Within ωB97M-V/SMD//B3LYP-D4, the aqueous cleavage of the Si-Ge bond of SiH2-Ge on an edge of a ten-atom cage cut from silicon and capped with H, as on a (100) face, with Si elsewhere (a cluster model of SiGe) by F⁻ (3 further explicit waters, etchant at 1 mol/L, associative path) (remark: this method missed its lab check; no saddle was found, so a constrained structure stands in for it) is found to have an electronic energy of the second transition state relative to the separated reactants (Si-Ge breaks) of -0.9 kJ/mol.
Si-H bond oxidation by HO2⁻ in water (Si cluster model Si(SiH3)3-H) (no further explicit waters, etchant at 1 mol/L, multistep oxidation) was studied in ωB97M-V/SMD//B3LYP-D4 (remark: this method missed its lab check; probably too high, as this functional overestimates saddles with a long O-O bond; with so few waters the separated reactants lie too high, so the etchant seems too reactive), where its electronic energy of the second transition state relative to the separated reactants (H-O forms, Si-H breaks and O-O breaks) equals 33.5 kJ/mol.
Within ωB97M-V/SMD//B3LYP-D4, aqueous etching of the Hf–O linkage of the cluster Hf(OH)3-OZr(OH)3, a model of doped or mixed HfO2, by H3PO4 (3 further explicit waters, etchant at 1 mol/L, a path on which the metal first binds the new group) (remark: this method missed its lab check; a structure keeps a stray imaginary mode; includes the metal's uptake of water; the metal may hold too few waters; forms with a further bridge, which can be much lower, were left out) is found to have an electronic energy of the second transition state relative to the separated reactants (H transfer) of -192.7 kJ/mol.